trigonal Pb<sub>2</sub>SrS<sub>3</sub> in P-3m1, no. 164 | r2SCAN | elastic Debye temperature θ<sub>D</sub> 252.2 K
cubic Co<sub>4</sub>FeNi<sub>3</sub> in Im-3m, no. 229 | PBEsol (remark: without LO-TO splitting) | highest phonon wavenumber at q = 0 (without LO–TO splitting) 293 1/cm
purple plague (AuAl<sub>2</sub>) | PBEsol | density of states within about 0.2 eV of the Fermi energy 0.305 states/eV per atom | avg. Fermi velocity v<sub>F</sub> 10.91 10⁵ m/s
TaMoPt4 in Pmmm | HISS | volume 15.1 Å3/atom
monoclinic Mg<sub>5</sub>NbO<sub>6</sub> in C2/m, no. 12 | r2SCAN | volume 9.8 Å3/atom
trigonal Cd<sub>3</sub>Zn<sub>3</sub>S<sub>2</sub>Te<sub>4</sub> in P3m1, no. 156, strained +3.38% in shear between [1-100] and [0001] | PBEsol | strain energy per atom 1.393 meV atom⁻¹ | τ 0.482 GPa
trigonal MgScZr in P3m1, no. 156 | PBEsol | room-temperature resistivity 79.8 uOhm cm
ZrOHI in R-3m | r²SCAN+D3(BJ) | softest optical mode frequency at q = 0 (negative if unstable) 56.09 1/cm
monoclinic Ca<sub>2</sub>VAsO<sub>7</sub> in Cm, no. 8, under uniaxial strain of +0.5% in the [100] direction | HSE06+BSE | ground-state direct-exciton binding energy 2.558 eV | lowest dipole-allowed exciton energy 3.452 eV | index of refraction at 589 nm (excitons included) 1.873
RbNaGe2H6 in Pm, on the lattice of KNaGe2H6 | r2SCAN (remark: without LO-TO splitting) | highest phonon wavenumber at q = 0 (without LO–TO splitting) 1851 1/cm
La2LuAlS6 in R3 | MACE-MPA-0 (machine-learned potential) | formation energy -1.82 eV/atom
CdHg3Te4 in R3m | HISS | computed bandgap 0.55 eV
rock-salt GaN in Fm-3m, +2% uniaxial strain along [001] | GLLB-SC | computed bandgap 1.64 eV; vs experiment: unstrained GaN (wurtzite, P63mc): band gap 3.42 eV (300 K)
Cu2CdSnSSe3 in Cm, +3% uniaxial strain along [010], other dimensions held | r2SCAN (remark: without LO-TO splitting) | highest phonon wavenumber at q = 0 (without LO–TO splitting) 301 1/cm
orthorhombic Na<sub>2</sub>InGaH<sub>4</sub> in Amm2, no. 38 | r2SCAN | softest optical mode frequency at q = 0 (negative if unstable) -47.78 1/cm
tetragonal PbSnZn<sub>2</sub>Te<sub>4</sub> in I-4, no. 82 | PBEsol | formation energy -0.17 eV/atom
tetragonal CaCd<sub>2</sub>Ag<sub>2</sub> in I4/mmm, no. 139 | r2SCAN | formation energy -0.16 eV/atom
rhombohedral SrNiAuCd in R3m, no. 160, +1.5% (11-20) biaxial strain | SevenNet-l3i5 (machine-learned potential) | strain energy per atom 2.324 meV atom⁻¹ | average in-plane stress (σ<sub>xx</sub> + σ<sub>yy</sub>)/2 (tensile > 0) 1.015 GPa
tetragonal LaAuSi in I-4m2, no. 119 | PBEsol | C33 179.9 GPa | C44 38.17 GPa | isotropically averaged Drude plasma energy 2.865 eV | basal-plane Drude plasma energy ħω_p 3.146 eV | c-axis Drude plasma frequency 2.198 eV | product of resistivity and electron mean free path, averaged over directions 20.53 10⁻¹⁶ Ω m²
Li2Ga2SSe3 in C2 | r2SCAN | static dielectric constant 7.9
trigonal Cd<sub>3</sub>ZnS<sub>3</sub>Te in P3m1, no. 156 | r2SCAN | formation energy -0.72 eV/atom
tetragonal K<sub>2</sub>NiBr<sub>5</sub> in I4mm, no. 107 | PBE0 | max. atomic spin moment m<sub>s</sub> 1.052 μB
orthorhombic Zr<sub>2</sub>Co<sub>2</sub>Ag in Immm, no. 71, in the unit cell of Zr<sub>2</sub>Co<sub>2</sub>Cu | EAM (force field) | softest optical mode frequency at q = 0 (negative if unstable) 42.53 1/cm
hexagonal Ca<sub>4</sub>N<sub>2</sub>ClI in P-6m2, no. 187, pressure: 8 GPa | HSE06 | a 3.605 Å | unit-cell parameter c 13.33 Å | density 3.882 g/cc | mean nearest-neighbour (NN) spacing 2.544 Å | d<sub>min</sub>(Ca–first shell) 2.394 Å | d<sub>max</sub> from Ca to its first coordination shell 2.395 Å